Calculated properties

| formula | space group | system | functional | result |
|---|---|---|---|---|
| Sr2In3Bi2 | C2/m | (110) surface, 9.5 Å film | N12 | work function 2.87 eV |
| Fe2AlSi | P4/mmm | (110) surface, 11.8 Å film | r2SCAN meta-GGA | surface energy 1.89 J/m2 |